tetragonal ZrRhCuSi2 (zirconium rhodium copper silicide) in No. 119, Zn at the Cu position, 1 in 5; DFT (r2SCAN); lattice parameter a: 3.773 Å; lattice parameter c: 10.39 Å; average nearest-neighbor distance at the 8-coordinate dopant site: 2.540 Å; relative variation of the volume per atom: 0.527 %
TbB6 in Pm-3m; DFT-PBEsol; lattice parameter a: 4.088 Å [measured: a = 4.102 Å (cubic, CsCl type)]
Ba2LaRuO6 in P-1, Mn substituting for Ru, 1 in 4; DFT (r2SCAN) (remark: not the ground state); lattice parameter a: 6.008 Å; b: 6.011 Å; lattice parameter c: 6.029 Å; average nearest-neighbor distance at the 6-coordinate dopant site: 1.937 Å; relative variation of the volume per atom: -1.068 %
tetragonal intermetallic Pt3Al in No. 140; DFT-PBEsol; lattice parameter a: 5.455 Å; lattice parameter c: 7.826 Å
monoclinic SnPt2S6 (tin platinum sulfide) in No. 12; r2SCAN+D3(BJ); lattice parameter a: 11.34 Å; b: 3.578 Å; lattice parameter c: 9.907 Å; ρ: 6.317 g/cm³; average nearest-neighbor distance: 2.403 Å; angle between the a and c axes of the conventional cell: 113.5 degrees
MnAl12 in Im-3, Ta substituting for Mn, 1 in 4; DFT (r2SCAN); lattice parameter a: 7.468 Å; average nearest-neighbor distance at the 12-coordinate dopant site: 2.726 Å; relative variation of the volume per atom: 2.173 %
rhombohedral perovskite lanthanum gallate, W at the La position, 1 in 6; DFT (r2SCAN); lattice parameter a: 5.494 Å; lattice parameter c: 13.46 Å; average nearest-neighbor distance at the 3-coordinate dopant site: 2.152 Å; relative variation of the volume per atom: -0.490 %
WSiC2 in R3m; DFT (r2SCAN); lattice parameter a: 3.111 Å; lattice parameter c: 66.21 Å
monoclinic Zn7Se2Te5 in No. 8, Cl at the Te position (site 5 of 5), 1 in 15; DFT (r2SCAN); lattice parameter a: 7.351 Å; b: 4.235 Å; lattice parameter c: 24.32 Å; average nearest-neighbor distance at the 4-coordinate dopant site: 2.646 Å; relative variation of the volume per atom: 0.102 %
hexagonal Y5Ge3C in No. 193, As at the Ge position, 1 in 12; DFT (r2SCAN); lattice parameter a: 8.473 Å; lattice parameter c: 6.523 Å; average nearest-neighbor distance at the 7-coordinate dopant site: 3.040 Å; relative variation of the volume per atom: -0.271 %
Ga2AsBi in I-42d; DFT (r2SCAN); lattice parameter a: 6.019 Å; lattice parameter c: 11.92 Å; ρ: 6.512 g/cm³; average nearest-neighbor distance: 2.543 Å; shortest interatomic distance d_min: 2.482 Å
orthorhombic TiNb3B4 (titanium niobium boride) in No. 25, Ga at the B position (site 4 of 4), 1 in 16; DFT (r2SCAN); lattice parameter a: 3.172 Å; b: 3.307 Å; lattice parameter c: 8.779 Å; average nearest-neighbor distance at the 2-coordinate dopant site: 2.097 Å; relative variation of the volume per atom: 2.771 %
rhombohedral Cd2HgSe3 (cadmium mercury selenide) in No. 146, In at the Cd position (site 1 of 2), 1 in 8; DFT (r2SCAN); lattice parameter a: 7.601 Å; lattice parameter c: 21.25 Å; average nearest-neighbor distance at the 4-coordinate dopant site: 2.649 Å; relative variation of the volume per atom: 1.491 %
trigonal In2GaP2As in No. 164; DFT (r2SCAN); lattice parameter a: 3.831 Å; lattice parameter c: 9.486 Å
wolframite indium tantalate, Y at the Ta position, 1 in 4; hybrid DFT (HSE06); lattice parameter a: 4.822 Å; b: 5.911 Å; lattice parameter c: 5.319 Å; average nearest-neighbor distance at the 6-coordinate dopant site: 2.214 Å; relative variation of the volume per atom: 4.719 %
InAl4P3Sb2 in R3m; hybrid DFT (HSE06); lattice parameter a: 4.124 Å; lattice parameter c: 50.60 Å; ρ: 3.737 g/cm³; average nearest-neighbor distance: 2.441 Å; shortest interatomic distance d_min: 2.356 Å
trigonal CdZn3S2Te2 in No. 156, Se at the Te position (site 1 of 2), 1 in 8; DFT (r2SCAN); lattice parameter a: 4.142 Å; lattice parameter c: 13.51 Å; average nearest-neighbor distance at the 4-coordinate dopant site: 2.471 Å; relative variation of the volume per atom: -1.451 %
monoclinic Mg3CdZn2S6 (magnesium cadmium zinc sulfide) in No. 8; DFT (r2SCAN); lattice parameter a: 13.12 Å; b: 3.954 Å; lattice parameter c: 11.25 Å
trigonal Hf15TiZn4Ge4C8 in No. 156; DFT (r2SCAN); lattice parameter a: 6.535 Å; lattice parameter c: 13.76 Å
Ga5Al3N7P in P3m1, In substituting for Ga (site 3 of 5), 1 in 15; DFT (r2SCAN); lattice parameter a: 3.249 Å; lattice parameter c: 21.35 Å; average nearest-neighbor distance at the 4-coordinate dopant site: 2.136 Å; relative variation of the volume per atom: 1.364 %
cubic Lu2FeS4 (lutetium iron sulfide) in No. 227, Au at the Fe position, 1 in 4; DFT-PBEsol; lattice parameter a: 10.68 Å; average nearest-neighbor distance at the 4-coordinate dopant site: 2.448 Å; relative variation of the volume per atom: 1.459 %
tetragonal NpCuPO in No. 129, Y at the Np position, 1 in 8; DFT-PBEsol; lattice parameter a: 3.724 Å; lattice parameter c: 8.044 Å; average nearest-neighbor distance at the 4-coordinate dopant site: 2.295 Å; relative variation of the volume per atom: 0.123 %
orthorhombic intermetallic SrAg2Al5 in No. 71, Mg at the Ag position, 1 in 8; DFT (r2SCAN); lattice parameter a: 4.184 Å; b: 7.507 Å; lattice parameter c: 10.22 Å; average nearest-neighbor distance at the 7-coordinate dopant site: 2.774 Å; relative variation of the volume per atom: 1.216 %
Cd3Zn2Se2Te3 in R3m; hybrid DFT (HSE06); lattice parameter a: 4.403 Å; lattice parameter c: 53.97 Å; ρ: 5.546 g/cm³; average nearest-neighbor distance: 2.640 Å; shortest interatomic distance d_min: 2.468 Å